Computed values

ZnCdO2 in P-4m2 | r²SCAN | formation energy from the elements -1.37 eV atom⁻¹
Mo4InSe8 in F-43m | MACE-MPA-0 (machine-learned potential) | lowest optical phonon frequency at Γ (imaginary shown as negative) 58.74 cm⁻¹
FeCaCO2 in P4/mmm | SevenNet-0 (machine-learned potential) | bulk modulus K 167 GPa
Zn4CuRu in P6/mmm | SevenNet-0 (machine-learned potential) | arithmetic mean of the Voigt and Reuss shear moduli 19.80 GPa | Hill Young's modulus E_H 56.18 GPa | elastic stiffness c11 149.4 GPa | elastic stiffness c12 120.2 GPa | elastic stiffness c13 87.94 GPa | elastic stiffness c33 146.8 GPa
BaSrHf2O6 in Fm-3m | PBEsol | formation energy from the elements -3.48 eV atom⁻¹
HfWCSn in R3m | MACE-MPA-0 (machine-learned potential) | formation energy from the elements -0.34 eV atom⁻¹
Ga3PAs2 in P3m1 | LDA | m_e* 0.05 m₀
Hf4S6TeSe in Pm | r2SCAN+rVV10 | theoretical band-gap energy 0.00 eV
PtSi2C2Sn in Imm2 | optB88-vdW (remark: doubtful) | average DOS within approximately ±0.2 eV of the Fermi level 0.147 states/eV per atom
Co3MgO4 in Pmm2, at 10 GPa | PBEsol | average DOS within approximately ±0.2 eV of the Fermi level 0.624 states/eV per atom | spin polarisation near the Fermi level 8.38 % | max. atomic spin moment m_s 1.804 μ_B
AlGaSb2 in R3m, -3% biaxial strain in the (0001) plane, other dimensions held | LDA | strain energy 25.10 meV/atom | average in-plane stress (tensile positive) -4.887 GPa
InAuAgPd3 in P3m1 | PBEsol | formation energy from the elements -0.31 eV atom⁻¹